Computed values

formula  symmetry  case  method  result
cubic boron nitride (BN)  F-43m  (110) surface, 7.7 Å slab  DFT-LDA  ionization potential (IP) 6.9 eV
Sn2Ge3Se3Te2  Cm  neutral Ge vacancy (site 1 of 3), 30-atom cell, from the pure elements  DFT (PBEsol)  defect formation enthalpy ΔH_f 0.5 eV
cotunnite-type CaH2  Pnma  (010) surface, 5.4 Å film  DFT (PBE)  calculated band gap 3.3 eV
orthorhombic Cd6S4SeTe  C222  -  MACE-MPA-0 (machine-learned potential)  formation energy -0.6 eV per atom